First-principles data

Within DFT (PBEsol), GeSiO₄ (Cmmm) (+3% [100] uniaxial strain) is found to have a volume per atom of 8.9 Å3/atom. A sheet of Sn2ZrTiS8 was studied in HSEsol, where its ionization energy equals 7.13 eV. Sc₂InAl₂N₅ (R3̄m) ((112̄0) biaxial strain, ε = -1.2%) was studied in DFT (PBE), where its hole eff. mass (directional harmonic avg.) equals 0.614 m_e, its E_strained − E_unstrained equals 4.686 meV/atom and its mean in-plane normal stress in the tension-positive convention equals -5.805 GPa. Na2PbO2 (C2/c) was studied in SCAN, where its hole eff. mass (directional harmonic avg.) equals 5.416 m_e. Fe₅Co₂Ni₃ (P2/m) was studied in MEAM (force field) (remark: without LO-TO splitting), where its maximum zone-center phonon frequency (no LO-TO splitting) equals 353 cm^-1. Al₄PAs₃ (Pmm2) was studied in PBE0 (remark: doubtful: it includes the strain energy of another functional's geometry), where its E − E(I4̄2m ordering) equals 0.799 meV/atom. Within PET-OMat-S+D3(BJ) (machine-learned potential), tetrabromostannane (P4̄3m) is found to have a GH of 1.29 GPa, a Hill Young's modulus EH of 3.63 GPa, an elastic stiffness constant C11 of 6.39 GPa, an elastic stiffness constant C12 of 5.99 GPa, an elastic stiffness constant C44 of 3.42 GPa and a Poisson's ratio (Voigt–Reuss–Hill average) of 0.401. Within DFT (PBE), Mg₅ZnO₆ (P2/m) is found to have an enthalpy of formation of -2.49 eV per atom. VOCl₃ (P4₂/mnm) (at a pressure of 1.5 GPa) was studied in rev-vdW-DF2 (remark: doubtful), where its hole eff. mass (directional harmonic avg.) equals 1.178 m_e. Within DFT (PBE), Hg₂Cd₄Se₃Te₃ (P3m1) is found to have a computed Eg of 0.00 eV. Within DFT-LDA, Hg₂SSe (Cm) ((010) biaxial strain, ε = +1.6%) is found to have an E_strained − E_unstrained of 3.210 meV/atom and a mean in-plane normal stress in the tension-positive convention of 1.237 GPa. SnSi₅C₆ (P3m1) ((101̄0) biaxial strain, ε = -3.6%) was studied in HSE03, where its computed Eg equals 0.82 eV.